{"formula": "Cl/Ir(100) with 20.4 Cl atoms nm⁻² adsorbed on the originally clean surface", "case": "reaction 1/2 Cl2(g) → Cl(surface), 1.18 nm² cell", "xc": "r2SCAN+rVV10", "remark": "this method missed its lab check; a rebuilt layer, which a real surface needn't reach; r2SCAN+rVV10's magnetism here may be an artefact", "coverage-averaged reaction energy, 0 → this coverage [eV]": -1.22, "ΔEr averaged over the coverage interval starting at 13.6 nm⁻² and ending at this coverage [eV]": -0.49}
{"formula": "clean InN(0001)-2×2 with In adatoms", "case": "neutral Si atom on In's site, 1.30 nm² cell", "xc": "HSE06-D3(BJ)//r2SCAN+rVV10", "remark": "r2SCAN+rVV10 missed its lab check; the polar slab has an unscreened field", "segregation energy from the fifth atomic layer to an adatom's place (negative if favourable) [eV]": 2.46, "segregation energy to an adatom-bearing site of the outermost atomic layer from the fifth (negative values favor segregation) [eV]": 0.33, "threefold-site surface segregation energy relative to the fifth atomic layer (negative if favorable) [eV]": 0.55, "seg. energy (5th → 3rd atomic plane, negative if the 3rd is preferred) [eV]": -0.46}
{"formula": "bare Al(111)", "case": "ordered monolayer of the thiol C11H24S (R-SH → RS* + ½ H2, R = undecyl)", "xc": "rev-vdW-DF2", "remark": "this kind of calculation missed its lab check", "surface coverage that minimizes the energy per molecule (out of 3.63, 4.15 and 4.84) [molecules/nm²]": 3.63}
{"formula": "wurtzite ZnO(10-10) bearing 11.9 F per nm² after fluorination", "case": "C atom (in C2H6Al; bonded to 3 H and Al, and to Zn of the surface) of reacted AlMe2Cl (split into C2H6Al (on F, O and Zn) and Cl (on Zn)), coverage 0.75 per nm²", "xc": "r2SCAN ΔSCF on r2SCAN+rVV10 geometries", "remark": "not checked against measurements; the surface is metastable, as it has a lower form; other products may be lower", "C 1s XPS chemical shift vs. gas-phase Al(CH3)2Cl (its C bonded to 3 H and Al) [eV]": 0.30, "C 1s initial-state shift with respect to C bound to 3 H and Al in the gas-phase AlMe2Cl molecule [eV]": 1.80, "final-state effect on the carbon 1s binding-energy shift relative to carbon bonded to 3 H and Al in gas-phase dimethylaluminium chloride [eV]": -1.50}
{"formula": "oxygen at the coincidence-lattice interface of iridium (111) with the nitrogen-terminated (111) face of TiN", "case": "one solute atom per 1.02 nm², matched at 16:13 surface cells, rotated by 13.9°, TiN strained by 0.8% and 0.8%", "xc": "PBEsol", "remark": "the same calculation in r2SCAN missed its lab check; an idealized interface, with no sites tried inside the TiN", "change in Griffith work of interfacial separation per solute atom (Rice-Wang, negative if embrittling), solute on the iridium fracture surface [eV]": -2.15}
{"formula": "amorphous 3:1:1 indium-gallium-zinc oxide", "case": "O atom (bonded to 4 In; 3.55 Å from the defect) at an O vacancy holding one H (charge -1; as H on metal; the missing O was bonded to 2 In and 1 Ga; nearest metals In at 2.0 Å, Ga at 2.2 Å, In at 2.3 Å, In at 3.4 Å and Ga at 3.6 Å)", "xc": "HSE06 on r2SCAN geometries", "remark": "such values missed their lab check; a learned potential made the glass; metals trap two of the electrons, and in HSE06 such forms are almost never as stable as charge +1", "¹⁷O quadrupolar coupling constant C_Q [MHz]": 3.05}
{"formula": "amorphous gallium zinc oxide with an atomic Ga:Zn ratio of 1:1", "case": "O atom (bonded to 2 Ga and 2 Zn at 1.85 to 2.36 Å), defect-free, quenched sample 4", "xc": "r2SCAN", "remark": "such values missed their lab check; a learned potential made the glass", "¹⁷O quadrupolar coupling constant C_Q [MHz]": 3.64, "η (EFG)": 0.84}
{"formula": "Si-doped InGaZnO4 (R3m, 4% of Zn sites, 4.9×10²⁰ cm⁻³)", "case": "crystal with Ga and Zn in separate layers, periodic array of neutral dopants, at the undoped r2SCAN lattice, site symmetry m, no spin-orbit coupling", "xc": "r2SCAN", "remark": "not checked against measurements", "Fermi energy referenced to the CBM (RBA, dopant-free host, same electron density) [eV]": 1.135, "g(EF) of the undoped host in the rigid-band model at equal electron concentration [per eV per cm³]": 1.7e+21}
{"formula": "Ti2AlN", "sg": "P6_3/mmc", "case": "Pt diffusion by exchange with a vacancy, on Al's site, paired with a vacancy of Al", "xc": "PBEsol on r2SCAN geometries", "remark": "the same calculation in r2SCAN missed its lab check; diffusion in real samples may be far faster", "diffusion activation energy at the equilibrium vacancy concentration, bulk Al reference [eV]": 3.99}
{"formula": "Ni(CO)4* on Al/Ni-terminated NiAl(110) precovered with 3.2 CH3/nm²", "case": "0.94 nm² cell", "xc": "optB88-vdW//rev-vdW-DF2", "remark": "the same calculation in rev-vdW-DF2 missed its lab check on clean surfaces; it may split as it lands", "adsorption energy difference from the bare surface (positive if weaker) [eV]": -0.13}
{"formula": "SiH3 on the Si-terminated TiSi2(111) slab (Strukturbericht C54, initial I adatom density 5.9 per nm²)", "case": "1.36 nm² cell", "xc": "rev-vdW-DF2", "remark": "the surface itself rearranges; the layer has a lower arrangement that the search missed", "net atoms-in-molecules (AIM) charge of the adsorbate [e]": -0.41, "adsorbate-induced work function change [eV]": 0.02, "maximum harmonic vibrational wavenumber of the adsorbate [cm-1]": 2096}
{"formula": "wurtzite BeO", "sg": "P63mc", "case": "Rh on Be's site", "xc": "r2SCAN", "shortest Rh–O bond length, q = 0 [Å]": 2.01, "Rh dopant offset from the lattice site at q = 0 [Å]": 0.03, "shortest Rh–O bond length, q = -1 [Å]": 2.06, "Rh dopant offset from the lattice site at q = -1 [Å]": 0.16, "shortest Rh–O bond length, q = -2 [Å]": 2.05, "Rh dopant offset from the lattice site at q = -2 [Å]": 0.26}
{"formula": "gas-phase ligand exchange In(CH3)3 + Al(N(CH3)2)3 → In(N(CH3)2)(CH3)2 + Al(N(CH3)2)2(CH3)", "xc": "ωB97X-D3(BJ)", "In–C interatomic distance for the bond that reacts in the first reactant [Å]": 2.15, "Mayer bond index for the In-C bond that reacts in the first reactant": 1.03, "Hirshfeld charge q_In in reactant 1 [e]": 0.60, "Al–N bond length (reacting bond, second reactant) [Å]": 1.78, "Al–N Mayer bond order in the second reactant (reacting bond)": 1.11, "net atomic charge of Al in the second reactant from Hirshfeld analysis [e]": 0.58}
{"formula": "conversion of HF and Si(OH)2(CH2OH)(OSiH3) to SiF(OH)2(CH2OH) and SiH3(OH) in an aqueous medium", "case": "undissociated molecules at 1 mol/L in pure water, no explicit solvent", "xc": "r2SCAN-D4/SMD//B3LYP-D4", "remark": "checked against only a few measurements; the continuum hydrates HF too weakly", "ΔG at 25 °C [kJ/mol]": -34.0}
{"formula": "hydroxylated α-cristobalite SiO2(101) (single silanols, 4.9 OH/nm²)", "case": "C atom (in a molecule with no bond to the surface; bonded to 2 H, C and Ru) of intact adsorbed RuCpEt(CO)2, coverage 0.61 per nm²", "xc": "PBEsol ΔSCF on r2SCAN+rVV10 geometries", "remark": "not checked against measurements", "core-level C 1s binding-energy shift (relative to C bonded to 2 H, C and Ru in gaseous RuCpEt(CO)2) [eV]": 0.21}
{"formula": "initially clean amorphous InGaZnO4 after adsorption of 6.0 HBr/nm²", "case": "removal of one surface atom as GaBr3(g), 1.16 nm² cell", "xc": "rev-vdW-DF2//r2SCAN+rVV10", "remark": "not checked against measurements; a rebuilt layer, which a real surface needn't reach; an upper bound; one patch of a glass that a learned potential made", "E_rem, lowest value among the sites found, any ligands sourced from the surface [eV]": 2.42}
{"formula": "one more CO adsorbate on a Mo(321) slab preloaded with 9.0 CO per nm²", "case": "1.11 nm² cell", "xc": "rev-vdW-DF2", "remark": "the surface itself rearranges; the layer rearranges into a lower form than its reference; the search may have missed a lower arrangement of the layer", "shortest C–Mo bond length between adsorbate and surface [Å]": 2.14, "shortest O–Mo bond length between adsorbate and surface [Å]": 2.06, "C–O bond length in the adsorbate [Å]": 1.47}
{"formula": "transition state of the gas-phase ligand exchange Rh(C2H4)2(acac) + AlCl3 → Rh(C2H4)2Cl + Al(acac)Cl2", "case": "singlet path, step 2 of 2; acac: acetylacetonate", "xc": "ωB97X-D3(BJ)", "r(Al–O) for the bond made in the reaction [Å]": 1.81, "Al–O Mayer BO (bond made in the reaction)": 1.44}
{"formula": "one adsorbed N atom on the bare (110) surface of GaAs", "xc": "r2SCAN+rVV10", "remark": "this method missed its lab check on barriers; the adatom is metastable, as it's lower once it enters or rearranges the surface; it may sink or react before it hops; a lower route may have been missed", "adatom migration barrier for hopping in the most favourable direction [eV]": 1.334}
{"formula": "InAlP2 (P-4m2) with 6.25% of the P sites occupied by C (1.4×10²¹ cm⁻³)", "case": "ordered alloy, periodic array of neutral dopants, at the undoped r2SCAN lattice, no spin-orbit coupling", "xc": "HSE06 on r2SCAN geometries", "remark": "not checked against measurements", "shift of the lowest split CBM level upon doping [eV]": 0.004, "unfolded spectral weight of the lowest component of the split conduction band minimum [%]": 72, "energy shift on doping of the second-lowest component of the split conduction band minimum [eV]": 0.205, "spectral weight of the second-lowest CBM-derived level [%]": 17, "energy shift upon doping of the third-lowest level of the split conduction band minimum [eV]": 0.478, "percentage spectral weight of the third-lowest split CBM level [%]": 10}
{"formula": "gaseous Te(OH)(OtBu)", "case": "name: (tert-butoxo)(hydroxo)tellurium", "xc": "G0W0@ωB97X-D3(BJ)//ωB97X-D3(BJ)", "binding energy of occupied level 1, counted from the highest, with levels of like energy grouped [eV]": 8.0}
{"formula": "reaction Co(acac)3* → Co(CH3C(O)CHC(CH2)O)(acac)2* + H* on Si-terminated CoSi2(111) precovered with 6.1 H per nm²", "case": "1.49 nm² cell, acac: acetylacetonate", "xc": "RPBE//rev-vdW-DF2", "remark": "the reactant is unbound in this method, so this means little", "energy barrier for the surface reaction from the adsorbed initial state [eV]": 0.79}
{"formula": "W_i in amorphous LaAlO3", "case": "charge +3, Fermi level at mid-gap, mean over cells' lowest sites", "xc": "r2SCAN", "remark": "not checked against measurements; a learned potential made the glass", "solution energy referenced to bulk W [eV]": 1.98, "solution energy (atomic W reference) [eV]": -5.95}
{"formula": "am-Ta2O5 with a surface OH concentration of 4.7 per nm²", "case": "C atom (in C3H8AlO2; bonded to 3 H and C; one of 2 alike) of the adsorbed product of the step O-AlMe(OiPr)* + H2O → O-Al(OH)(OiPr)* + CH4 (earlier: AlMe2(OiPr) monomer binds at O-H and loses Me as CH4), coverage 0.79 per nm²", "xc": "PBEsol ΔSCF on r2SCAN+rVV10 geometries", "remark": "its lab check passed, but had no case like this; one small patch, and a learned potential made the glass; the surface is metastable, as it has a lower form; the product may have lower forms", "binding energy Eb of the carbon 1s level with respect to the vacuum level of the surface without adsorbates (calibrated to one measured line) [eV]": 289.19}
{"formula": "antipolar orthorhombic Pbca Hf0.5Zr0.5O2 with an aluminum cation fraction of 12.5% and a compensating oxygen-vacancy concentration of 3.12% of O sites", "case": "clamped to the polar phase's (111) plane at +2% biaxial strain, in its own lowest orientation, one quasi-random Hf14Zr14Al4O62 cell", "xc": "PBEsol", "remark": "not checked against measurements", "ΔE relative to the m-phase film [meV per formula unit]": 42.0}
{"formula": "Ir(acac)(cod) + HCOOH → Ir(HCOO)(cod) + Hacac (gas phase)", "case": "Hacac: acetylacetone (enol), acac: acetylacetonate, cod: 1,5-cyclooctadiene", "xc": "transition-state theory with Eckart tunneling on PBE0-D3(BJ)//ωB97X-D3(BJ)", "remark": "the same calculation in ωB97M-V missed its lab check on rates", "log10 k at 100 °C (high-pressure limit, k in cm³ molecule⁻¹ s⁻¹)": -15.5, "log10 k at 200 °C (high-pressure limit, k in cm³ molecule⁻¹ s⁻¹)": -14.7, "log10 k at 300 °C (high-pressure limit, k in cm³ molecule⁻¹ s⁻¹)": -14.7, "log10 k at 400 °C (high-pressure limit, k in cm³ molecule⁻¹ s⁻¹)": -14.7}
{"formula": "reaction Ru(C2H5)Cp(CO)2* → Ru(C2H5)Cp(CO)* + CO* on Ru(0001) precovered with 5.0 C2H5 per nm²", "case": "1.59 nm² cell", "xc": "r2SCAN+rVV10//rev-vdW-DF2", "remark": "the same calculation in rev-vdW-DF2 missed its lab check on clean surfaces' barriers; the layer rearranges into a higher form than its reference, and a lower one may exist; the search may have missed a lower arrangement of the layer; any barrier to entering the layer is left out", "apparent activation barrier, referenced to the gas-phase reactant [eV]": -0.96}
{"formula": "surface decomposition of SiCl2OH* to SiClOH* + Cl* on the Si termination of Mo5Si3(110)", "xc": "rev-vdW-DF2", "remark": "not checked against measurements", "reaction energy with each species adsorbed separately [eV]": -0.48}
{"formula": "antipolar orthorhombic Pbca Hf0.5Zr0.5O2 with a barium cation fraction of 6.25% and a compensating oxygen-vacancy concentration of 3.12% of O sites", "case": "clamped to the polar phase's (001) plane at 0% biaxial strain, in its own lowest orientation, one quasi-random Hf15Zr15Ba2O62 cell", "xc": "r2SCAN", "remark": "not checked against measurements", "minimum pseudocubic lattice parameter [Å]": 5.051, "intermediate pseudocubic lattice parameter [Å]": 5.134, "max(apc, bpc, cpc) [Å]": 5.313}
{"formula": "2×1-reconstructed 3C-SiC(001) surface, otherwise fully H-terminated", "case": "reaction H(g) + NH2* → NH* + H2(g) (abstraction by a radical) at a surface Si atom, a neighbouring Si bears H, 1.52 nm² cell", "xc": "transition-state theory on RPBE//r2SCAN+rVV10", "remark": "r2SCAN+rVV10 missed its lab check on barriers", "log10 r (r in s⁻¹ per free site), from the gas phase at 1 Torr and 1100 °C": 4.1, "log10 r (r in s⁻¹ per free site), from the gas phase at 1 Torr and 1350 °C": 4.2, "log10 r (r in s⁻¹ per free site), from the gas phase at 1 Torr and 1600 °C": 4.4}
{"formula": "the gas-phase dissociation PtCl2(tmeda) → PtCl(tmeda) + Cl", "case": "tmeda: tetramethylethylenediamine", "xc": "r2SCAN-D4//ωB97X-D3(BJ)", "remark": "not checked against measurements", "bond dissociation energy (BDE) at 0 K [eV]": 4.08}
{"formula": "amorphous HfO2 with 6.7 F per nm²", "case": "O atom (bonded to C, and to Hf of the surface; accepting an H bond from O) of intact adsorbed hexafluoroacetylacetone (enol), coverage 0.84 per nm²", "xc": "r2SCAN ΔSCF on r2SCAN+rVV10 geometries", "remark": "its lab check passed, but had no case like this; one small patch, and a learned potential made the glass; the surface is metastable, as it has a lower form; a bond of the surface opens", "binding energy Eb of the oxygen 1s level with respect to the vacuum level of the surface without adsorbates (calibrated to one measured line) [eV]": 537.20, "oxygen 1s core-electron binding energy shift (ΔCEBE) from the same level in the substrate [eV]": 1.57, "initial-state term of ΔEB(O 1s) relative to the substrate line [eV]": 0.69, "final-state contribution to the O 1s core-level shift relative to the substrate peak [eV]": 0.88}